Computed values

a single Ir adatom at a B step (with a triangular microfacet), with Ge in every second site of its edge, of Ir(111) by RPBE (remark: the adatom is metastable, as it's lower once it enters or rearranges the surface; the added element's arrangement is assumed) -> energy change on moving from the terrace to the foot of the step -0.910 eV
single Rh atom adsorbed at the B step edge (triangular microfacet) of Cu(111) by r2SCAN+rVV10 (remark: the adatom is metastable, as it's lower once it enters or rearranges the surface) -> energy change on moving from the terrace to the foot of the step -1.105 eV
lone Ru adatom at a B-type step edge on the Ru(0001) surface by RPBE (remark: functionals disagree on its spin) -> energy change on moving from the terrace to the foot of the step -0.489 eV
a single Rh adatom at an A step (with a square microfacet), with Cu in every second site of its edge, of Rh(111) by DFT-PBEsol (remark: the added element's arrangement is assumed) -> energy change on moving from the terrace to the foot of the step -1.157 eV